Simulation summary

| compound | space group | case | functional | lowest optical phonon at the zone centre (negative if imaginary) [cm⁻¹] |
|---|---|---|---|---|
| L10 FeNi | #123 | (100) plane strained biaxially by -1.5% | EAM (force field) | 209.9 |